HfSi₂ [#70] / PBEsol / density: 8.261 g/cm³ / mean distance to the nearest neighbour: 2.618 Å / lattice constant a: 5.006 Å / lattice constant b: 8.529 Å / lattice constant c: 8.838 Å / mean distance from the Hf site to its 10 nearest neighbours: 2.785 Å [experiment: HfSi2 (Cmcm): density 8.03 g/cm³ (theoretical density)]
Ba₂CaN₂ [#139] / r²SCAN / density: 4.396 g/cm³ / mean distance to the nearest neighbour: 2.458 Å / lattice constant a: 4.111 Å / lattice constant c: 15.32 Å / mean distance from the Ca site to its 2 nearest neighbours: 2.281 Å
ordered CuBr₀.₂₅Cl₀.₇₅ [#215] / PBEsol / density: 4.729 g/cm³ / mean distance to the nearest neighbour: 2.309 Å / lattice constant a: 5.368 Å / mean distance from Br to its 4 nearest neighbours: 2.428 Å / mean distance from Cl to its 4 nearest neighbours: 2.292 Å
InGa2AlAs4 [P-42m] / PBEsol / density: 5.012 g/cm³ / mean distance to the nearest neighbour: 2.485 Å / lattice constant a: 5.767 Å / lattice constant c: 5.787 Å / mean distance from the As site to its 4 nearest neighbours: 2.501 Å